HISS gives InTeS in Cmcm (at 4.5 GPa) a minimum optical phonon frequency ω_min at the Γ point (imaginary modes negative) of -40.64 cm⁻¹.

vdW-DF3-opt1 predicts that tetragonal CdZn2Ga in P4/mmm (using the AuZn2Ga cell parameters) (remark: doubtful) has an average Fermi velocity of 12.47 10⁵ m/s.